When tetragonal HfGeS (space group P4/nmm, #129) is calculated with PET-OMAD-S (machine-learned potential), the C44 is 68.13 GPa, the frequency of the highest optical mode at Γ in the computed cell is 315.0 1/cm, the Voigt-Reuss-Hill Poisson ratio ν_VRH is 0.260, the polycrystalline longitudinal sound velocity is 5.003 km s⁻¹, the aggregate shear-wave velocity V_S is 2.849 km s⁻¹ and the elastic-constant Debye temperature T_D is 367.2 K. We ran PBEsol on B2 RhAl and found that its C44 is 120.3 GPa, its Voigt-Reuss-Hill Poisson ratio ν_VRH is 0.297, its polycrystalline longitudinal sound velocity is 6.496 km s⁻¹, its aggregate shear-wave velocity V_S is 3.490 km s⁻¹ and its elastic-constant Debye temperature T_D is 491.7 K. When half-Heusler HfPtGe is calculated with PBEsol, the C44 is 83.67 GPa, the Voigt-Reuss-Hill Poisson ratio ν_VRH is 0.324, the polycrystalline longitudinal sound velocity is 4.419 km s⁻¹, the aggregate shear-wave velocity V_S is 2.254 km s⁻¹ and the elastic-constant Debye temperature T_D is 282.2 K. When tetragonal HfSiC₂ (space group P4̄m2, #115) is calculated with PBEsol, the C44 is 18.42 GPa, the Voigt-Reuss-Hill Poisson ratio ν_VRH is 0.400, the polycrystalline longitudinal sound velocity is 5.531 km s⁻¹, the aggregate shear-wave velocity V_S is 2.256 km s⁻¹ and the elastic-constant Debye temperature T_D is 323.9 K.